transition-state theory on ωB97M-V//r²SCAN+rVV10 run on amorphous HfO2 with 6.7 OH/nm², reaction O-H* + Hf(MeCp)2Me(OMe) → O-Hf(MeCp)2(OMe)* + CH4 (Hf(MeCp)2Me(OMe) = methoxo(methyl)bis(methylcyclopentadienyl)hafnium) at a full inhibitor layer of ethanol (bound by EtOH + OH* → C2H5O* + H2O; 5.9 per nm²), less one molecule per cell,, 1.19 nm² cell, gas at 10 Pa (remark: not checked against measurements; a spectator ligand has slipped on or left its metal; one patch of a glass that a learned potential made; with estimated vibrations) finished: log10 of the net rate per site in s⁻¹, ignoring competing reactions (150 °C) = -22.9, log10 of the net rate per site in s⁻¹, ignoring competing reactions (250 °C) = -19.5, log10 of the net rate per site in s⁻¹, ignoring competing reactions (350 °C) = -17.1
transition-state theory on rev-vdW-DF2//r²SCAN+rVV10 run on CoSi2(111) (bare, Si-Co-Si termination), reaction Hf(NMe2)4 → C8H23HfN4* + H* (by C-H scission; Hf(NMe2)4 = tetrakis(dimethylamido)hafnium) at a full inhibitor layer of (dimethylamino)trimethylsilane (bound by SiMe3(NMe2) → SiC5H14N* + H*; 2.7 per nm²), 1.10 nm² cell, gas at 10 Pa (remark: not checked against measurements; from a constrained structure, not a true saddle; the final products' energy is unknown; with estimated vibrations) finished: log10 of the net rate per site in s⁻¹, ignoring competing reactions (150 °C) = -50.3, log10 of the net rate per site in s⁻¹, ignoring competing reactions (250 °C) = -42.4, log10 of the net rate per site in s⁻¹, ignoring competing reactions (350 °C) = -37.0
transition-state theory on r²SCAN+rVV10 run on methylated amorphous SiO2 (a model of SiOCH), with 2.8 Si-CH3 and 1.4 OH per nm², carrying the product of O-H* + Mo(cht)(CO)3 → O-Mo(CO)3(cht·H)*, reaction Mo(CO)3(cht·H)* + H2 → MoH(CO)3(cht·H)* + H* (with that H on an atom that held the fragment), 1.45 nm² cell, gas at 10 Pa (remark: not checked against measurements; a by-product's leaving isn't counted; a higher saddle may lie on the way; a product has no bond to the surface, and might desorb; one patch of a glass that a learned potential made; other bonds change too; the precursor's own reaction is doubtful; the product can fall back, so it assumes a further step that takes 1 s; the slab may have a lower form; with estimated vibrations) finished: log10 of the net rate per site in s⁻¹, ignoring competing reactions (150 °C) = -15.2, log10 of the net rate per site in s⁻¹, ignoring competing reactions (250 °C) = -14.6, log10 of the net rate per site in s⁻¹, ignoring competing reactions (350 °C) = -14.2, log10 of the net rate per site in s⁻¹, ignoring competing reactions (450 °C) = -13.9
transition-state theory on rev-vdW-DF2//r²SCAN+rVV10 run on bare Ir(111), reaction MoCl5 → MoCl4* + Cl* at a full inhibitor layer of (dimethylamino)trimethylsilane (bound by SiMe3(NMe2) → SiC5H14N* + ½ H2; 1.9 per nm²), 1.59 nm² cell, gas at 10 Pa (remark: not checked against measurements; from a constrained structure, not a true saddle; the adsorbed precursor is ionized, so this holds only at about one per cell; the inhibitors move aside, over an unknown barrier; the product can fall back, so it assumes a further step that takes 1 s; the rate leaves out the wait in a deeper state, so may be far too fast; the top may be a constrained point on the way into the layer; the top may be too high; with estimated vibrations) finished: log10 of the net rate per site in s⁻¹, ignoring competing reactions (250 °C) = 0.7
transition-state theory on rev-vdW-DF2//r²SCAN+rVV10 run on clean W(110), reaction Mo(PhEt)2 → C16H19Mo* + H* (by C-H scission; Mo(PhEt)2 = bis(ethylbenzene)molybdenum) at a full inhibitor layer of aniline (bound by aniline → C6H6N* + ½ H2; 2.7 per nm²), less one molecule per cell,, 1.48 nm² cell, gas at 10 Pa (remark: not checked against measurements; a structure isn't fully relaxed; assumes that the H is carried off; crowded by its periodic images; with estimated vibrations) finished: log10 of the net rate per site in s⁻¹, ignoring competing reactions (150 °C) = 4.2, log10 of the net rate per site in s⁻¹, ignoring competing reactions (250 °C) = 4.1, log10 of the net rate per site in s⁻¹, ignoring competing reactions (350 °C) = 3.6
transition-state theory on optB88-vdW//r²SCAN+rVV10 run on bare TiN(100), reaction Ru(EtCp)(NC4H4) → Ru(EtCp)* + NC4H4* (Ru(EtCp)(NC4H4) = (ethylcyclopentadienyl)(pyrrolyl)ruthenium) at a full inhibitor layer of butanethiol (bound by BuSH → C4H9S* + ½ H2; 5.6 per nm²), 1.78 nm² cell, gas at 10 Pa (remark: not checked against measurements; from a constrained structure, not a true saddle; its electronic state is in doubt; the final products' energy is unknown; the inhibitors move aside, over an unknown barrier; the reference layer relaxed to a lower form; with estimated vibrations) finished: log10 of the net rate per site in s⁻¹, ignoring competing reactions (150 °C) = -77.3, log10 of the net rate per site in s⁻¹, ignoring competing reactions (250 °C) = -62.8, log10 of the net rate per site in s⁻¹, ignoring competing reactions (350 °C) = -52.9
transition-state theory on HSE06-D3(BJ)//r²SCAN+rVV10 run on native oxide of molybdenum, modeled as amorphous MoO3 with 4.1 OH per nm², reaction Ru(EtCp)2 → C14H17Ru* + H* (by C-H scission, and then H2O leaves to the gas; Ru(EtCp)2 = bis(ethylcyclopentadienyl)ruthenium) at a full inhibitor layer of 3-hexyne (bound by hexyne + H* → C6H11*; 2.7 per nm²), less one molecule per cell,, 1.46 nm² cell, gas at 10 Pa (remark: not checked against measurements; from a constrained structure, not a true saddle; one patch of a glass that a learned potential made; with estimated vibrations) finished: log10 of the net rate per site in s⁻¹, ignoring competing reactions (150 °C) = -7.0, log10 of the net rate per site in s⁻¹, ignoring competing reactions (250 °C) = -5.8, log10 of the net rate per site in s⁻¹, ignoring competing reactions (350 °C) = -5.0
transition-state theory on rev-vdW-DF2//r²SCAN+rVV10 run on amorphous InGaZnO4 with 6.9 OH per nm², reaction Ru(dmbd)(CO)3 → Ru(dmbd)(CO)2* + CO (Ru(dmbd)(CO)3 = tricarbonyl(2,3-dimethylbutadiene)ruthenium), 1.16 nm² cell, gas at 10 Pa (remark: this method missed its lab check on sticking probabilities; one patch of a glass that a learned potential made; the slab has a lower form) finished: log10 of the net rate per site in s⁻¹, ignoring competing reactions (150 °C) = -10.7, log10 of the net rate per site in s⁻¹, ignoring competing reactions (250 °C) = -8.9, log10 of the net rate per site in s⁻¹, ignoring competing reactions (350 °C) = -7.7, log10 of the net rate per site in s⁻¹, ignoring competing reactions (450 °C) = -6.8
transition-state theory on rev-vdW-DF2//r²SCAN+rVV10 run on amorphous Al2O3 with 7.2 OH/nm², reaction O-H* + Ru(EtCp)(NC4H4) → O-Ru(NC4H4)* + EtCpH (Ru(EtCp)(NC4H4) = (ethylcyclopentadienyl)(pyrrolyl)ruthenium), 1.11 nm² cell, gas at 10 Pa (remark: this method missed its lab check on sticking probabilities; a lower path may exist; an upper limit; one patch of a glass that a learned potential made; the slab has a lower form) finished: log10 of the net rate per site in s⁻¹, ignoring competing reactions (150 °C) = -19.4, log10 of the net rate per site in s⁻¹, ignoring competing reactions (250 °C) = -12.8, log10 of the net rate per site in s⁻¹, ignoring competing reactions (450 °C) = -9.0
transition-state theory on optB88-vdW//r²SCAN+rVV10 run on disordered RuO2 on Ru(0001) with an OH density of 3.8 nm⁻² (ruthenium native-oxide model), reaction [C5H5N]* + Ru(tmm)(CO)3 → [C5H5N]Ru(tmm)(CO)2* + CO (Ru(tmm)(CO)3 = tricarbonyl(trimethylenemethane)ruthenium) at a full inhibitor layer of pyridine (bound by pyridine → pyridine*; 1.9 per nm²), 1.57 nm² cell, gas at 10 Pa (remark: not checked against measurements; an upper limit; from a constrained structure, not a true saddle; its electronic state is in doubt; one patch of a glass that a learned potential made; other bonds change too; the final products' energy is unknown; the reference layer relaxed to a lower form; the true top may be higher; with estimated vibrations) finished: log10 of the net rate per site in s⁻¹, ignoring competing reactions (150 °C) = -20.9, log10 of the net rate per site in s⁻¹, ignoring competing reactions (250 °C) = -17.0, log10 of the net rate per site in s⁻¹, ignoring competing reactions (350 °C) = -14.4
transition-state theory on rev-vdW-DF2//r²SCAN+rVV10 run on clean Ru(0001), reaction [C2H5S]* + Hf(NMe2)4 → NMe2* + [C2H5S]Hf(NMe2)3 (Hf(NMe2)4 = tetrakis(dimethylamido)hafnium) at a full inhibitor layer of diethyl disulfide (bound by Et2S2 → 2 C2H5S*; 2.5 per nm²), less one molecule per cell,, 1.57 nm² cell, gas at 10 Pa (remark: not checked against measurements; an unconfirmed saddle; the separated products may be too high; with estimated vibrations) finished: log10 of the net rate per site in s⁻¹, ignoring competing reactions (150 °C) = -12.8, log10 of the net rate per site in s⁻¹, ignoring competing reactions (250 °C) = -9.8, log10 of the net rate per site in s⁻¹, ignoring competing reactions (350 °C) = -7.7
transition-state theory on rev-vdW-DF2//r²SCAN+rVV10 run on a-Si3N4 with 4.3 NH2/nm² and 4.3 NH/nm², reaction [C2H4S2]H* + Ru(EtCp)2 → [C2H4S2]Ru(EtCp)* + EtCpH (Ru(EtCp)2 = bis(ethylcyclopentadienyl)ruthenium) at a full inhibitor layer of 1,2-ethanedithiol (bound by ethanedithiol + NH2* → C2H5S2* + NH3; 3.4 per nm²), less one molecule per cell,, 1.16 nm² cell, gas at 10 Pa (remark: not checked against measurements; a lower path may exist; its edge-sharing tetrahedra may be unusually reactive; one patch of a glass that a learned potential made; the product can fall back, so it assumes a further step that takes 1 s; the reference layer relaxed to a lower form; the slab has a lower form; with estimated vibrations) finished: log10 of the net rate per site in s⁻¹, ignoring competing reactions (150 °C) = -12.0, log10 of the net rate per site in s⁻¹, ignoring competing reactions (250 °C) = -12.1, log10 of the net rate per site in s⁻¹, ignoring competing reactions (350 °C) = -9.8